Crystal	Symmetry	System	Method	Remark	Result
LaF3 (0001) surface	-	ligand transfer F* + TiCl4 → Cl* + TiFCl3, which hands Cl to a top La atom (originally bonded to 9 F; already with 2 Cl in place of as many F), surface area of 1.33 nm² per cell	r2SCAN+rVV10	not checked against measurements; other bonds change too	reaction energy (from the separated reactants to the separated products) -0.26 eV; reaction energy (from the separated reactants to the adsorbed products, before desorption) -1.64 eV; desorption energy of the gaseous product 1.38 eV
monoclinic HfO2	P21/c	Lu on Hf's site next to Ti on Hf's site, charge +2, spin 3/2, about C1 symmetry, nucleus: O with 1 Ti at 2.12 Å and 2 Hf at 2.24 to 2.29 Å, with the most spin	HSE06 hybrid DFT	-	isotropic ¹⁷O hyperfine coupling a -16.1 MHz; axial ¹⁷O hyperfine coupling b (A∥ = a + 2b) -41.5 MHz; quadrupole coupling eQVzz/h of ¹⁷O -13.9 MHz; field-gradient asymmetry η 0.26; net spin on the atom (in its Voronoi cell) 0.842 electrons; net s spin on the atom (in its PAW sphere) 0.012 electrons
O_i at the Al3Sc(111)/w-AlN(000-1) (N-terminated) commensurate interface	-	lowest-energy interstitial site, 1 solute per 1.16 nm², 4:13 surface-cell coincidence, twist 13.9°, AlN strain 3.2% and 3.2%	r2SCAN meta-GGA	not checked against measurements; an idealized interface, with no sites tried inside the AlN	segregation energy from an interstitial site in bulk Al3Sc (negative if bound) -1.88 eV
reaction Ir(C2H4)2(acac)* → Ir(C2H4)2* + acac* on Ir(111) precovered with 23.0 B per nm²	-	1.61 nm² cell, acac: acetylacetonate	RPBE//rev-vdW-DF2	the layer has a lower arrangement that the search missed; the barrier may be too high, as the path starts above the reactants' lowest state; the search may have missed a lower arrangement of the layer; the saddle is mainly another motion than the bond's breaking; the clean surface's value is doubtful	energy of the transition state less that on the clean surface, both relative to the gas -0.80 eV
4H-CSi	-	B(Si)-Ga(Si) complex, 4H polytype, charge -1, spin 1/2, on the hexagonal site of Si and the hexagonal site of Si, about C1 symmetry, nucleus: C with 4 Si at 1.88 to 1.89 Å, 2.96 Å from the atom with the most spin	DD-PBE0 on HSE06 geometries	-	isotropic ¹³C hyperfine coupling a 7.11 MHz; axial ¹³C hyperfine coupling b (A∥ = a + 2b) 6.81 MHz; net spin on the atom (in its Voronoi cell) 0.059 electrons
amorphous ternary oxide containing indium and gallium in a mole ratio of 1 to 1	-	H atom (of a hydroxyl; nearest O at 1.002 and 1.54 Å; its O has Ga at 1.94 Å (which has 6 O), In at 2.09 Å (4 O)) at interstitial H (charge -1; as a hydroxyl; nearest metals Ga at 2.3 Å, In at 2.6 Å, In at 2.7 Å, Ga at 2.7 Å and Ga at 2.7 Å)	HSE06 on r2SCAN geometries	such values missed their lab check, which had only other elements; a learned potential made the glass; metals trap two of the electrons, and in HSE06 such forms are almost never as stable as charge +1; includes a lasting rearrangement of the glass	quadrupole coupling C_Q of ²H 0.182 MHz; field-gradient asymmetry η 0.16
antipolar Pbca phase of HfO2 with Y and Mo substituted on 12.5% and 6.25% of the cation sites, respectively	-	cell and ions relaxed to zero stress, single Hf26Y4Mo2O64 SQS cell	r2SCAN+rVV10	-	volume per cation site 33.47 Å³
gaseous PdF(acac)	-	name: (acetylacetonato)fluoropalladium	PBE0-D3(BJ)//ωB97X-D3(BJ)	not checked against measurements	vertical ionization energy 8.85 eV; adiabatic ionization energy 8.66 eV; vertical electron affinity 1.57 eV; adiabatic electron affinity 2.13 eV; anion vertical detachment energy 2.91 eV
β-Ga2O3	C2/m	Cl on O's site next to Zn on Ga's site, in its lowest form at each charge	HSE06 hybrid DFT	not checked against measurements	relaxation volume (charge +2, Fermi level at the valence band top) 12.6 Å³; relaxation volume (charge +2, Fermi level at the conduction band bottom) 27.4 Å³; slope of the formation energy with tensile biaxial strain in the (001) plane (charge +2, Fermi level at the valence band top) -133 meV/%; slope of the formation energy with tensile strain under uniaxial stress along [100] (charge +2, Fermi level at the valence band top) 32 meV/%
amorphous In-Ga-Zn oxide (In:Ga:Zn = 4:1:1)	-	Ga atom (bonded to 5 O; 3.15 Å from the defect) at an O vacancy with one H 2.9 Å away (charge -1; as H on metal; the missing O was bonded to 3 In and 1 Zn; the metals nearest to the vacant site are In at 1.9 Å, In at 2.1 Å, Zn at 2.2 Å, In at 2.2 Å and In at 3.6 Å)	LAK on r2SCAN geometries	such values missed their lab check; a learned potential made the glass; it may ionize in a larger cell; metals trap two of the electrons, and in HSE06 such forms are almost never as stable as charge +1	quadrupole coupling C_Q of ⁷¹Ga -18.1 MHz
amorphous ternary oxide containing indium and zinc in a mole ratio of 1 to 1	-	O atom (neighbours Zn at 1.94 Å (which has 4 O), Zn at 2.08 Å (4 O), Zn at 2.09 Å (4 O), In at 2.18 Å (5 O); 2.6 Å from the defect) at interstitial H (charge -1; as H on metal; nearest metals Zn at 1.7 Å, Zn at 1.8 Å, Zn at 2.8 Å, Zn at 3.1 Å and In at 3.5 Å)	LAK on r2SCAN geometries	such values missed their lab check; a learned potential made the glass; usually not the lowest form at this charge	quadrupole coupling C_Q of ¹⁷O 2.82 MHz; field-gradient asymmetry η 0.89
HfC	Fm-3m	in shear on (111) along [11-2], other stresses relaxed	r2SCAN meta-GGA	past the first instability in r2SCAN	distance between the Hf-C neighbours that the load stretches most (at 42% shear strain) 2.692 Å; distance between the Hf-C neighbours that the load stretches most (at 45.5% shear strain) 2.734 Å; distance between the Hf-C neighbours that the load stretches most (at 49% shear strain) 2.776 Å
hydroxyl-terminated α-Al2O3(0001) at a bridging OH coverage of 15.3 nm⁻²	-	O atom (in C3H8AlO2; bonded to C and Al; accepting an H bond from O) of the adsorbed product of the step O-AlMe(OiPr)* + H2O → O-Al(OH)(OiPr)* + CH4 (earlier: AlMe2(OiPr) monomer binds at O-H and loses Me as CH4), 0.73 nm⁻² coverage	HSE06 ΔSCF on r2SCAN+rVV10 geometries	its lab check passed, but had no case like this; the product may have lower forms	core-level O 1s binding-energy shift (relative to the substrate's own line) 0.51 eV
hydroxylated anatase TiO2(001), with 4.7 terminal OH per nm²	-	C atom (bonded to 2 H and 2 C) of intact adsorbed EtCOOH, coverage 0.78 per nm²	r2SCAN ΔSCF on r2SCAN+rVV10 geometries	not checked against measurements; the real surface's full reconstruction is left out	core-level C 1s binding-energy shift (relative to C bonded to 2 H and 2 C in gaseous EtCOOH) -0.51 eV; initial-state part of the C 1s shift (relative to C bonded to 2 H and 2 C in gaseous EtCOOH) 0.74 eV; final-state (screening) part of the C 1s shift (relative to C bonded to 2 H and 2 C in gaseous EtCOOH) -1.25 eV
GaInO4Zn	-	O primary knock-on atom (PKA), Ga/Zn-ordered layered cell with b shortest and c longest, coordinated by 2 Ga and 2 Zn, 182-atom cell at 0 K, launched roughly opposite one of its bonds (≈3° off), 62° off the closest bond direction, 102° to c, missing the O atom 4.2 Å downrange by 1.0 Å	r2SCAN molecular dynamics	not checked against measurements	energy stored in the relaxed damage (after a recoil of 15.7 eV) 5.98 eV; energy stored in the relaxed damage (after a recoil of 17.2 eV) 5.98 eV
Ga_Hf near the a-HfO2/a-InGaZn4O7 interface	-	3.8 Å deep in the a-HfO2 layer measured from interface 1, bonded to 7 O	r2SCAN meta-GGA	one site in one model; a metastable level in HSE06; includes a wider rearrangement of the stack; involves a charge at which the stack's own anions bond to each other; not converged with the cell's size; its depth differs with its charge; the same calculation in HSE06 missed its lab check	transition level above valence band of amorphous InGaZn4O7 (+1/0) 0.82 eV
ordered ZnSe0.25S0.75	#215	Fe(Zn), ordered alloy	DD-RSH-CAM	this method missed its lab check on levels	zero phonon line (electron capture at charge +1) 2.70 eV; relaxation energy (electron capture at charge +1) 0.36 eV; mean phonon energy (electron capture at charge +1) 37 meV; lower bound on the Huang Rhys factor (electron capture at charge +1) 9.9; classical barrier to nonradiative capture (electron capture at charge +1) 3.74 eV; emission peak if radiative (electron capture at charge +1) 2.33 eV
CF4 adsorption on GaN(0001) covered by NH2 on 0.75 and NH3 on 0.25 of the top Ga atoms	-	adsorbed as the whole molecule, 0.95 per square nanometre	rev-vdW-DF2//r2SCAN+rVV10	not checked against measurements; the slab has an unscreened polarization field	adsorption energy (negative if bound) -0.15 eV
OH/NH-terminated β-Si3N4(0001) (6.0 OH/nm², 6.0 NH/nm²)	-	etch step (*N)2(*NH)Si(OH) + HF(g) + NH3(g) → (*N)2SiF(OH)···*NH2 + NH3(g) (HF adding across the Si-N back bond (to *NH), with NH3 as the proton's relay), simulation cell of 1.50 nm²	rev-vdW-DF2//r2SCAN+rVV10	not checked against measurements; a proton is already shared or passed in the adsorbed state; the surface is metastable, as it has a lower form	co-adsorption energy of both molecules before reaction (negative if bound) -1.50 eV
bare (0001)-oriented cobalt surface	-	C atom (bonded to 3 H and C; one of 3 alike) of intact adsorbed tBuCOOH, 1.19 nm⁻² coverage	r2SCAN ΔSCF on r2SCAN+rVV10 geometries	not checked against measurements	initial-state part of the C 1s shift (relative to C bonded to 3 H and C in gaseous tBuCOOH, a mean over 3 such atoms, after adding the adsorbate-free surface's work function) 1.39 eV
AlSb	F-43m	in shear on (111) along [11-2], other stresses relaxed	r2SCAN meta-GGA	-	distance between the Al-Sb neighbours that the load stretches most (at 0% shear strain) 2.674 Å; distance between the Al-Sb neighbours that the load stretches most (at 1.4% shear strain) 2.674 Å; distance between the Al-Sb neighbours that the load stretches most (at 3.5% shear strain) 2.675 Å; distance between the Al-Sb neighbours that the load stretches most (at 7% shear strain) 2.678 Å; distance between the Al-Sb neighbours that the load stretches most (at 10.5% shear strain) 2.683 Å; distance between the Al-Sb neighbours that the load stretches most (at 14% shear strain) 2.690 Å
ordered Hf0.5Zr0.5O2	#7	W(Hf)-V(Hf) complex, polar orthorhombic phase, Hf and Zr in alternate (001) planes, charge -3, spin 1/2, about C1 symmetry, nucleus: Zr with 7 O at 2.04 to 2.27 Å, 3.49 Å from the atom with the most spin	HSE06 hybrid DFT	-	net spin on the atom (in its Voronoi cell) 0.003 electrons; net s spin on the atom (in its PAW sphere) 0.001 electrons; net d spin on the atom (in its PAW sphere) 0.002 electrons
Si-Si bond scission of SiH3-SiH3 by water in aqueous solution (silicon cluster model)	-	etchant at 1 mol/L, no additional explicit waters, direct adduct-free path	r2SCAN-D4/SMD//B3LYP-D4	this method missed its lab check	Gibbs energy of the transition state relative to the separated reactants (Si-O forms, Si-Si breaks and H transfer, 25 °C) 173.5 kJ/mol; Gibbs energy of the product complex relative to the separated reactants (25 °C) -50.8 kJ/mol
atomic N adsorbed on Mo(110) precovered with 2.3 acac per nm²	-	1.75 nm² cell, acac: acetylacetonate	rev-vdW-DF2	this method missed its lab check on clean surfaces; the layer has a lower arrangement that the search missed; the clean surface's cell may differ in width	change in adsorption energy from the clean surface (positive if weaker) 0.03 eV
WC	P-6m2	free-standing 1.28 nm thick (0001) film, 9 atomic layers, both faces W-terminated, with 6.8 O atoms/nm² adsorbed in an ordered layer on the top face	r2SCAN meta-GGA	this method missed its lab check on elements' work functions	work function (mean of the top and bottom faces) 5.29 eV
OH-terminated amorphous SiO2 (4.1 OH nm⁻²)	-	band of the O-H stretch of hydrogen-bonded OH bonded to Si (one mode per cell) at the reacting site after the step O-H* + (O)2MoCl3* → (O)3MoCl2* + HCl (earlier: MoCl5 binds at O-H and loses Cl as HCl, then the grafted group loses Cl as HCl to another O-H), in-plane cell area of 1.5 nm²	DFT (PBEsol)	not checked against measurements; one small patch, and a learned potential made the glass; the product may have lower forms	infrared intensity (per cell, field normal to the surface) 12 km/mol
a shorted capacitor of wurtzite Al0.86B0.14N (0001) between N-ended TiN(111) electrodes	-	8 cation planes thick, ordered alloy with zigzag chains of the rarer cation, rock-salt TiN strained to fit the film, single domain	HSE06 band edges on the r2SCAN+rVV10 line-up	this method missed its lab check; an electrode reconstructed; an interface reacted	electron barrier (interface that the polarization points away from) 3.73 eV; electron barrier (interface that the polarization points toward) 3.71 eV; hole barrier (interface that the polarization points away from) 2.17 eV; hole barrier (interface that the polarization points toward) 2.19 eV
reaction Rh(EtCp)(cod)* → Rh(cod)* + (EtCp)* on Rh(111) precovered with 1.3 (EtCp) per nm²	-	1.57 nm² cell, cod: 1,5-cyclooctadiene	harmonic transition-state theory on r2SCAN+rVV10//rev-vdW-DF2	the same calculation in rev-vdW-DF2 missed its lab check on clean surfaces' barriers; the energy of spin polarization is rev-vdW-DF2's; the path may rise further; only an estimate, as no saddle converged; the slab's lower magnetic state isn't used; may be too fast, as any rise to the separated fragments isn't counted	log10 of the forward rate constant in s⁻¹ (200 °C) 3.6; log10 of the forward rate constant in s⁻¹ (300 °C) 5.1; log10 of the forward rate constant in s⁻¹ (400 °C) 6.2
reaction Ni(acac)2(g) + 1/2 Si2H6(g) → NiSi(s) + 2 Hacac(g) + 1/2 H2(g)	-	Hacac: acetylacetone (enol), acac: acetylacetonate	ωB97M-V with measured sublimation enthalpies and rev-vdW-DF2's formation energy of the solid	this method missed its lab check	reaction enthalpy at 298 K -1.89 eV
bare diamond(100) with symmetric dimers (2×1)	-	etch step CHF3(g) → CF2 (near the surface, with no covalent bond to it) + F (on 1 C) + H (on 1 C) (CHF3 breaking its C-F bond), simulation cell of 1.01 nm²	transition-state theory on HSE06-D3(BJ)//r2SCAN+rVV10	not checked against measurements; other bonds change too; r2SCAN+rVV10's magnetism here may be an artefact	log10 of the rate of crossing the barrier in s⁻¹ (from the gas at 1 Torr, per free site, 25 °C) -25.4; log10 of the rate of crossing the barrier in s⁻¹ (from the gas at 1 Torr, per free site, 250 °C) -13.7; log10 of the rate of crossing the barrier in s⁻¹ (from the gas at 1 Torr, per free site, 600 °C) -7.3; log10 of the rate constant of crossing the barrier in s⁻¹ (from the adsorbed state, 25 °C) -17.3; log10 of the rate constant of crossing the barrier in s⁻¹ (from the adsorbed state, 250 °C) -4.8
reaction AlH3(N(CH3)3)* → AlH2(N(CH3)3)* + H* on Al-terminated Al3Ta(110) precovered with 3.6 N(CH3)2 per nm²	-	in-plane cell area 1.4 nm²	harmonic transition-state theory on RPBE//rev-vdW-DF2	the layer rearranges into a higher form than its reference, and a lower one may exist; any barrier to entering the layer is left out; only an estimate, as no saddle converged; may be too fast, as any rise to the separated fragments isn't counted	log10 of the reaction probability per collision from the gas (300 °C, if the layer doesn't block it) -14.5
CO on Ni-terminated δ-Ni2Si(100) (b < a < c setting) with 15.3 Si nm⁻² preadsorbed	-	in-plane cell area 1.05 nm²	rev-vdW-DF2	this method missed its lab check on clean surfaces; the surface itself rearranges	adsorption energy (negative if bound) -0.70 eV; change in adsorption energy from the clean surface (positive if weaker) 1.14 eV